Compound & Space group & System & Functional & Remark & Result \\
\hline
CsRbGeF4Br2 & I-4m2 & - & HSE12s & doubtful & hole effective mass (harmonic mean over directions) 2.857 m0 \\
LuAlB$_2$O$_6$ & R$\bar{3}$, no. 148 & - & r2SCAN+D3(BJ)-ATM & doubtful & hole effective mass (harmonic mean over directions) 2.289 m0 \\
cesium beryllium arsenide CsBeAs & P$\bar{6}$m2, no. 187 & - & HLE16 & doubtful & hole effective mass (harmonic mean over directions) 0.419 m0 \\
Na$_3$Sr$_3$AsSb$_2$ & P$\bar{6}$2m, no. 189 & - & DFT (LDA) & - & hole effective mass (harmonic mean over directions) 0.206 m0 \\
gallium antimonate & F$\bar{4}$3m, no. 216 & - & MS-B86bl & doubtful & hole effective mass (harmonic mean over directions) 2.661 m0 \\
potassium sodium lanthanum iodide KNa$_2$LaI$_6$ & R3, no. 146 & - & DFT (r2SCAN) & doubtful & hole effective mass (harmonic mean over directions) 1.381 m0 \\
BiSeI & P63mc & - & rVV10 & - & hole effective mass (harmonic mean over directions) 0.889 m0; arithmetic mean of the Voigt and Reuss shear moduli 11.98 GPa; Young's modulus (Voigt–Reuss–Hill average) 30.97 GPa; elastic stiffness constant C$_{11}$ 49.99 GPa; elastic stiffness constant C$_{12}$ 21.17 GPa \\
Sb2OSSe & C2/m, #12 & - & BEEF-vdW & doubtful & hole effective mass (harmonic mean over directions) 0.760 m0 \\
hafnium tin selenide HfSn$_5$Se$_{12}$ & C2, no. 5 & - & SG4 & doubtful: it relaxed to a cell whose proportions differ from the given one's by over 8% & hole effective mass (harmonic mean over directions) 1.918 m0; mixing energy relative to SnSe$_2$ and HfSe$_2$ in the Fdd2 structure 43.66 meV atom⁻¹ \\
LuSbO$_4$ & Cmmm, no. 65 & - & LMBJ & doubtful & hole effective mass (harmonic mean over directions) 2.246 m0 \\
potassium indium sulfide KInS$_2$ & P3m1, no. 156 & - & MGGAC & doubtful & hole effective mass (harmonic mean over directions) 0.964 m0 \\
cadmium zinc gallium oxide CdZnGa$_4$O$_8$ & R3m, no. 160 & - & DFT (LDA) & doubtful & hole effective mass (harmonic mean over directions) 2.283 m0 \\
Ti4Pd3PtGe4 & P-43m & - & DFT-PBEsol & - & hole effective mass (harmonic mean over directions) 0.787 m0; arithmetic mean of the Voigt and Reuss shear moduli 57.16 GPa; Young's modulus (Voigt–Reuss–Hill average) 152.5 GPa; highest Γ-point phonon frequency of the simulation cell 280.8 cm⁻¹; mixing energy relative to TiPtGe and TiPdGe in the F$\bar{4}$3m structure 0.721 meV atom⁻¹; Poisson's ratio ν$_H$ in the Hill approximation 0.334 \\
TeSePtS$_6$ & Cm, no. 8 & - & r2SCAN+D3(BJ) & - & hole effective mass (harmonic mean over directions) 0.781 m0; highest Γ-point phonon frequency of the simulation cell 343.0 cm⁻¹ \\
NaLiPbGeS$_4$ & I$\bar{4}$, no. 82 & - & mBEEF & - & hole effective mass (harmonic mean over directions) 1.009 m0 \\
NaKTa2S4 & P-3m1 & - & DFT (r2SCAN) & - & hole effective mass (harmonic mean over directions) 0.524 m0 \\
KCdSbI5Br & P1 & - & SG4 & doubtful & hole effective mass (harmonic mean over directions) 1.900 m0 \\
Hg$_2$Pb$_2$TeSe$_3$ & Fmm2, no. 42 & - & MGGAC & doubtful & hole effective mass (harmonic mean over directions) 0.805 m0 \\
Rb2Li2ThO4 & C2/m & - & DFT (LDA) & doubtful & hole effective mass (harmonic mean over directions) 3.402 m0 \\
Zn$_2$SeTe & Pmn2$_1$, no. 31 & - & DFT (LDA) & doubtful & hole effective mass (harmonic mean over directions) 0.172 m0 \\
AlSbF6 & C2/m & - & DFT-PBEsol & doubtful & hole effective mass (harmonic mean over directions) 3.237 m0 \\
silver rhodium sulfide AgRhS$_2$ & R$\bar{3}$m, no. 166 & - & DFT (r2SCAN) & - & hole effective mass (harmonic mean over directions) 0.936 m0 \\
scandium indium gallium nitride ScIn$_2$Ga$_2$N$_5$ & R3m, no. 160 & - & r2SCAN+D3(BJ) & - & hole effective mass (harmonic mean over directions) 0.462 m0 \\
potassium calcium zinc telluride K$_2$CaZn$_2$Te$_4$ & C2/m, no. 12 & - & DFT-PBEsol & - & hole effective mass (harmonic mean over directions) 0.518 m0; arithmetic mean of the Voigt and Reuss shear moduli 12.19 GPa; Young's modulus (Voigt–Reuss–Hill average) 30.93 GPa; Poisson's ratio ν$_H$ in the Hill approximation 0.268; longitudinal acoustic velocity (polycrystalline average) 2.944 km s⁻¹ \\
magnesium zinc oxide MgZn$_4$O$_5$ & R$\bar{3}$m, no. 166 & - & optB86b-vdW+U & doubtful & hole effective mass (harmonic mean over directions) 1.149 m0 \\
cesium lithium palladium fluoride CsLiPdF$_6$ & P312, no. 149 & - & DFT-PBEsol & doubtful & hole effective mass (harmonic mean over directions) 5.622 m0 \\
AgAsO$_3$ & C2/m, no. 12 & - & GAM & doubtful & hole effective mass (harmonic mean over directions) 1.052 m0 \\
magnesium zinc selenide MgZnSe$_2$ & P3m1, no. 156 & - & DFT (r2SCAN) & - & hole effective mass (harmonic mean over directions) 0.425 m0; energy relative to the P$\bar{4}$m2 phase 2.48 meV atom⁻¹ \\
ScAlB$_2$N$_4$ & Pm, no. 6 & - & DFT-PBEsol & - & hole effective mass (harmonic mean over directions) 1.240 m0 \\
rock salt caesium fluoride & - & +1.5% (001) biaxial strain & vdW-DF2 & - & hole effective mass (harmonic mean over directions) 2.056 m0; strain energy 2.679 meV atom⁻¹; average in-plane normal stress (+ tensile, − compressive) 0.893 GPa \\
GaAlPSb & P222$_1$, no. 17 & - & PBEsol+D3(BJ)+SOC & doubtful: the gap is so narrow that the bands may be inverted & hole effective mass (harmonic mean over directions) 0.157 m0 \\
BaMgPH & P3m1, no. 156 & - & GLLB-SC & - & hole effective mass (harmonic mean over directions) 0.766 m0 \\